Simulation summary

optB88-vdW//r²SCAN+rVV10 run on amorphous Al2O3 surface with an OH density of 7.2 nm⁻², bis(acetylacetonato)dioxomolybdenum adsorbed on a full inhibitor layer of acetylacetone (enol) (bound by Hacac + OH* → C5H7O2* + H2O; 3.6 per nm²), surface cell area 1.11 nm² (remark: not checked against measurements; crowded by its periodic images; one patch of a glass that a learned potential made; the slab has a lower form) finished: molecular adsorption energy (negative if bound) = -1.05 eV
r²SCAN+rVV10 run on Cu (111), bare, reaction AlH3(NMe3) → AlH3* + NMe3* (AlH3(NMe3) = trihydrido(trimethylamine)aluminium) at a full inhibitor layer of butanethiol (bound by BuSH → C4H9S* + ½ H2; 6.1 per nm²), less one molecule per cell,, surface cell area 1.48 nm² (remark: not checked against measurements; other bonds change too) finished: reaction energy (from the separated reactants to the adsorbed products) = -0.87 eV
ωB97M-V//r²SCAN+rVV10 run on NH2-terminated α-cristobalite SiO2(101) (4.9 NH2/nm²), reaction N-H* + HfCp(NMe2)3 → N-Hf(C5H5)(NMe2)2* + HNMe2 (HfCp(NMe2)3 = (cyclopentadienyl)tris(dimethylamido)hafnium), surface cell area 1.63 nm² (remark: r2SCAN+rVV10 missed its lab check on barriers; the slab has a lower form; the surface is metastable, as it has a lower form) finished: activation barrier (from the adsorbed state) = 0.62 eV, transition-state energy (relative to the separated reactants) = -0.36 eV
HSE06-D3(BJ)//r²SCAN+rVV10 run on amorphous WO3 with 4.1 OH per nm² (a model of tungsten's native oxide), carrying the product of O-H* + RuCpEt(CO)2 → O-Ru(C5H5)(CO)2* + C2H6, reaction Ru(C5H5)(CO)2* + H2 → RuH(CO)2* + CpH, surface cell area 1.46 nm² (remark: not checked against measurements; a lower path may exist; one patch of a glass that a learned potential made; the precursor's own reaction is doubtful) finished: activation barrier (from the adsorbed state) = 1.90 eV, transition-state energy (relative to the separated reactants) = 1.78 eV
r²SCAN+rVV10 run on OH-terminated monoclinic HfO2(-111) (2.3 terminal and 2.3 bridging OH nm⁻²), tetrakis(ethylmethylamido)hafnium adsorbed, surface cell area 1.31 nm² finished: shortest distance from the molecule's N to the surface's Hf = 2.31 Å, shortest distance from the molecule's Hf to the surface's O = 2.39 Å, elongation of the molecule's most stretched Hf-N bond on adsorption = 11 %, net Bader charge of the adsorbed molecule = 0.14 e
transition-state theory on optB88-vdW//r²SCAN+rVV10 run on wurtzite CoO(0001) with 5.7 bridging OH per nm² (a model of cobalt's native oxide), reaction O-H* + Mo(NtBu)2(NMe2)2 → O-Mo(NtBu)2(NMe2)* + HNMe2 (Mo(NtBu)2(NMe2)2 = bis(tert-butylimido)bis(dimethylamido)molybdenum), 1.40 nm² cell, gas at 10 Pa (remark: r2SCAN+rVV10 missed its lab check on sticking probabilities; this method nearly closes the oxide's gap) finished: log10 of the net rate per site in s⁻¹, ignoring competing reactions (150 °C) = 4.2, log10 of the net rate per site in s⁻¹, ignoring competing reactions (250 °C) = 4.1, log10 of the net rate per site in s⁻¹, ignoring competing reactions (350 °C) = 4.1, log10 of the net rate per site in s⁻¹, ignoring competing reactions (450 °C) = 3.9
rev-vdW-DF2//r²SCAN+rVV10 run on TiN(100) (clean surface), reaction [C3H7O]* + MoO2Cl2 → Cl* + [C3H7O]MoO2Cl at a full inhibitor layer of isopropanol (bound by iPrOH → C3H7O* + ½ H2; 5.0 per nm²), surface cell area 1.78 nm² (remark: not checked against measurements; from a constrained structure, not a true saddle; the products lie above the transition state; the top may be a constrained point on the way into the layer) finished: transition-state energy (relative to the separated reactants) = 0.46 eV
transition-state theory on rev-vdW-DF2//r²SCAN+rVV10 run on native-oxide model for ruthenium consisting of a disordered RuO2 layer on Ru(0001) with 3.8 OH per square nanometre, tetrakis(dimethylamido)hafnium adsorbed on a full inhibitor layer of pyridine (bound by pyridine → pyridine*; 1.9 per nm²), surface cell area 1.57 nm² (remark: not checked against measurements; its electronic state is in doubt; one patch of a glass that a learned potential made; the reference layer relaxed to a lower form; with estimated vibrations) finished: Arrhenius activation energy of molecular desorption (250 °C) = 1.12 eV, log10 of the rate constant of molecular desorption in s⁻¹ (150 °C) = 8.8, log10 of the rate constant of molecular desorption in s⁻¹ (250 °C) = 11.4, log10 of the rate constant of molecular desorption in s⁻¹ (350 °C) = 13.1
r²SCAN+rVV10 run on AlN(0001), with NH2 on three in four of the top Al atoms and NH3 on the rest, carrying the product of N-H* + MoO2(acac)2 → N-MoO(OH)(acac)2*, reaction MoO(OH)(acac)2* + H2 → (MoO(OH)(acac)2·H2)* (with its H-H bond parted), surface cell area 1.00 nm² (remark: not checked against measurements; the path was followed in a higher electronic state; the polar slab has an unscreened field; the precursor's own reaction is doubtful; the reference surface relaxed to a lower form) finished: activation barrier (from the adsorbed state) = 1.66 eV, transition-state energy (relative to the separated reactants) = 1.53 eV
r²SCAN+rVV10 run on Ru (0001), bare, tricarbonyl(trimethylenemethane)ruthenium adsorbed on a full inhibitor layer of acetone (bound by acetone → C3H5O* + ½ H2; 4.4 per nm²), less one molecule per cell,, surface cell area 1.57 nm² (remark: not checked against measurements; it binds more strongly between the inhibitors) finished: molecular adsorption energy (negative if bound) = -0.68 eV
transition-state theory on rev-vdW-DF2//r²SCAN+rVV10 run on non-crystalline Si3N4 with 4.3 surface NH2 and 4.3 surface NH per square nanometer, (1,3-cyclohexadiene)(methylcyclopentadienyl)iridium adsorbed, surface cell area 1.16 nm² (remark: not checked against measurements; one patch of a glass that a learned potential made; the slab has a lower form) finished: Arrhenius activation energy of molecular desorption (250 °C) = 0.71 eV, log10 of the rate constant of molecular desorption in s⁻¹ (150 °C) = 9.7, log10 of the rate constant of molecular desorption in s⁻¹ (250 °C) = 11.4, log10 of the rate constant of molecular desorption in s⁻¹ (350 °C) = 12.4
HSE06-D3(BJ)//r²SCAN+rVV10 run on hydroxylated rutile-type SnO2(110) with 4.7 μ1-OH and 4.7 μ2-OH per nm², reaction O-[C3H9Si]* + Ru(EtCp)2 → O-Ru(EtCp)* + [C3H9Si]EtCp (Ru(EtCp)2 = bis(ethylcyclopentadienyl)ruthenium) at a full inhibitor layer of (dimethylamino)trimethylsilane (bound by SiMe3(NMe2) + H* → SiC3H9* + C2H7N; 2.3 per nm²), surface cell area 1.29 nm² (remark: not checked against measurements; from a constrained structure, not a true saddle; sensitive to the slab's thickness) finished: transition-state energy (relative to the separated reactants) = 5.74 eV, activation barrier (from the adsorbed state) = 6.30 eV
r²SCAN+rVV10 run on bare cubic-phase TaN(100) with a distortion, reaction Ru(dmbd)(CO)3 → RuC9H10O3* (in which its C bonds to the surface's N; Ru(dmbd)(CO)3 = tricarbonyl(2,3-dimethylbutadiene)ruthenium), surface cell area 1.54 nm² (remark: this method missed its lab check on barriers; a structure isn't fully relaxed; includes a rearrangement of the surface; its electronic state is in doubt; the adsorbed molecule has a nearly broken bond; the ideal slab's distortion is peculiar to this cell) finished: activation barrier (from the adsorbed state) = 1.61 eV
transition-state theory on HSE06-D3(BJ)//r²SCAN+rVV10 run on Si(100)-(2×1), with one H on each dimer atom, carrying the product of MoOCl4 → MoOCl3* + Cl* (opening one of the surface's Si-Si bonds), H2 adsorbed, A = 1.18 nm², P = 10 Pa (remark: not checked against measurements; the precursor's own reaction is doubtful) finished: log10 of the equilibrium fractional coverage by the intact molecule, ignoring reactions (250 °C) = -7.5
transition-state theory on rev-vdW-DF2//r²SCAN+rVV10 run on bare Co(0001), reaction [C4H7O]* + Ru(tmm)(CO)3 → [C4H7O]Ru(tmm)(CO)2* + CO (Ru(tmm)(CO)3 = tricarbonyl(trimethylenemethane)ruthenium) at a full inhibitor layer of butanal (bound by butanal → C4H7O* + ½ H2; 6.1 per nm²), 1.47 nm² cell, gas at 10 Pa (remark: not checked against measurements; from a constrained structure, not a true saddle; the final products' energy is unknown; with estimated vibrations) finished: log10 of the net rate per site in s⁻¹, ignoring competing reactions (150 °C) = -74.0, log10 of the net rate per site in s⁻¹, ignoring competing reactions (250 °C) = -60.1, log10 of the net rate per site in s⁻¹, ignoring competing reactions (350 °C) = -50.6
r²SCAN+rVV10 run on native oxide of molybdenum, modeled as amorphous MoO3 with 4.1 OH per nm², reaction [C4H9O3P]H* + Ru(EtCp)2 → [C4H9O3P]Ru(EtCp)* + EtCpH (Ru(EtCp)2 = bis(ethylcyclopentadienyl)ruthenium) at a full inhibitor layer of butylphosphonic acid (bound by BuPO3H2 + OH* → PC4H10O3* + H2O; 3.4 per nm²), surface cell area 1.46 nm² (remark: not checked against measurements; a structure isn't fully relaxed; may be too low, as electrons probably enter the slab's coarsely sampled conduction band; one patch of a glass that a learned potential made) finished: reaction energy (from the separated reactants to the adsorbed products) = 0.69 eV